{"compound": "H_i in amorphous InGaZnO4", "system": "structure 5, 168 atoms per cell", "method": "r2SCAN + transition-state theory", "remark": "a learned potential made the glass; the activation energy is too high, to judge by measurements", "log₁₀ D_eff (cm² s⁻¹) at 100 °C, accounting for trapping in charge state -1, with the Fermi level at the conduction-band minimum": -16.9, "log₁₀ D_eff (cm² s⁻¹) at 200 °C, accounting for trapping in charge state -1, with the Fermi level at the conduction-band minimum": -13.7, "log₁₀ D_eff (cm² s⁻¹) at 300 °C, accounting for trapping in charge state -1, with the Fermi level at the conduction-band minimum": -11.6}